Simulation summary

oxygen interstitial near the heterointerface of an amorphous ZrO2 film on amorphous Al2O3, on the a-ZrO2 side, 3.2 Å from interface 2, bonds: 2 O at charge +2, 3 Zr at charge -2 by TASK (remark: one site in one model; a metastable level in HSE06; the defect moves or rebonds away from this site; its depth differs with its charge; the same calculation in HSE06 missed its lab check) → transition level above valence band of amorphous ZrO2 (0/-1) 1.18 eV, transition level above valence band of amorphous ZrO2 (-1/-2) 1.02 eV